We ran r2SCAN+rVV10 on a P4mm PbTiO3(001) ferroelectric capacitor with SrO-terminated SrRuO3(001) top and bottom electrodes in short circuit (17 cation planes thick, ending in TiO2, cubic perovskite SrRuO3 strained to fit the film, abrupt single-domain model, with Sn in place of all the outermost cations at its top interface, polarized toward the top interface) (remark: not checked against measurements; sensitive to spin; a band edge is near the Fermi level in r2SCAN+rVV10, so carriers may spill into the film; sensitive to spin in the reference capacitor; carriers spilled into the film in r2SCAN+rVV10, so barriers and fields reflect a pinned band edge, not the interface in the reference capacitor) and found that its n-type Schottky barrier shift at the top interface with respect to the stoichiometric case is 0.05 eV.

We ran LDA on r2SCAN+rVV10 geometries on a ferroelectric o-phase (Pca21) Hf0.5Zr0.5O2 (111) layer between two grounded Ru (0001) contacts (6-cation-layer ordered-alloy film, hcp Ru coherently strained to it, single domain, abrupt interfaces, cubic fluorite as the polarization reference, 1/2 O added at the top contact per cation of the outermost layer, polarized upward) (remark: not checked against measurements) and found that its n-type Schottky barrier shift at the top interface with respect to the stoichiometric case is 0.37 eV.

When a ferroelectric o-phase (Pca21) Hf0.5Zr0.5O2 (001) layer between two grounded Mo (110) contacts (8 cation planes thick, ordered alloy, bcc Mo strained to fit the film, abrupt single-domain model, polarization counted from cubic fluorite, with W in place of all the outermost cations and 1 O added for each outermost cation at its top interface, polarized toward the top interface) is calculated with r2SCAN+rVV10 (remark: not checked against measurements), the n-type Schottky barrier shift at the top interface with respect to the stoichiometric case is 0.01 eV.

We ran PBEsol on r2SCAN+rVV10 geometries on a shorted capacitor of polar (Pca21) Hf0.5Zr0.5O2 (001) between W(110) electrodes (8 cation planes thick, ordered alloy, bcc W strained to fit the film, abrupt single-domain model, polarization counted from cubic fluorite, with Al in place of all the outermost cations and 1/2 O removed for each outermost cation at its top interface, polarized toward the top interface) (remark: not checked against measurements) and found that its n-type Schottky barrier shift at the top interface with respect to the stoichiometric case is -0.36 eV.

When a w-Al0.67Sc0.33N(0001) capacitor (Al(111) electrodes, shorted, V = 0) (8 cation planes thick, ordered alloy with zigzag chains of the rarer cation, fcc Al strained to fit the film, abrupt single-domain model, with 1/3 O added for each outermost cation at its top interface, polarized away from the top interface) is calculated with r2SCAN+rVV10 (remark: not checked against measurements; an electrode reconstructed; an electrode reconstructed in the reference capacitor), the n-type Schottky barrier shift at the top interface with respect to the stoichiometric case is 0.94 eV.

We ran LDA on r2SCAN+rVV10 geometries on a w-Al0.67Sc0.33N(0001) capacitor (Pt(111) electrodes, shorted, V = 0) (8 cation planes thick, ordered alloy with zigzag chains of the rarer cation, fcc Pt strained to fit the film, abrupt single-domain model, with 1/3 N removed for each outermost cation at its top interface, polarized toward the top interface) (remark: not checked against measurements; a band edge may be pinned at the Fermi level) and found that its n-type Schottky barrier shift at the top interface with respect to the stoichiometric case is -1.76 eV.

We ran TASK on r2SCAN+rVV10 geometries on a P4mm BaTiO3(001) ferroelectric capacitor with SrO-terminated SrRuO3(001) top and bottom electrodes in short circuit (17 cation planes thick, ending in TiO2, cubic perovskite SrRuO3 strained to fit the film, abrupt single-domain model, with Zr in place of all the outermost cations at its top interface, polarized away from the top interface) (remark: not checked against measurements; a band edge is near the Fermi level in r2SCAN+rVV10, so carriers may spill into the film) and found that its n-type Schottky barrier shift at the top interface with respect to the stoichiometric case is -0.22 eV.

We ran TASK on r2SCAN+rVV10 geometries on a w-Al0.67Sc0.33N(0001) capacitor (Mo(110) electrodes, shorted, V = 0) (8 cation planes thick, ordered alloy with zigzag chains of the rarer cation, bcc Mo strained to fit the film, abrupt single-domain model, with 2/3 N added for each outermost cation at its top interface, polarized toward the top interface) (remark: not checked against measurements) and found that its n-type Schottky barrier shift at the top interface with respect to the stoichiometric case is 0.23 eV.

We ran r2SCAN+rVV10 on a short-circuited TiN(111)/Hf0.5Zr0.5O2(001)/TiN(111) capacitor with a polar Pca2_1 film and Ti-terminated electrodes (8 cation planes thick, ordered alloy, rock-salt TiN strained to fit the film, abrupt single-domain model, polarization counted from cubic fluorite, with 1 O removed for each outermost cation at its top interface, polarized away from the top interface) (remark: not checked against measurements; the film became distorted at an interface; the reference film became distorted at an interface) and found that its n-type Schottky barrier shift at the top interface with respect to the stoichiometric case is 0.24 eV.

We ran r2SCAN+rVV10 on tetragonal (P4mm) PbTiO3(001) sandwiched between short-circuited Pt(001) electrodes (17 cation planes thick, ending in PbO, fcc Pt strained to fit the film, abrupt single-domain model, with La in place of all the outermost cations at its top interface, polarized toward the top interface) (remark: not checked against measurements; carriers spilled into the film in r2SCAN+rVV10, so barriers and fields reflect a pinned band edge, not the interface) and found that its n-type Schottky barrier shift at the top interface with respect to the stoichiometric case is -1.33 eV.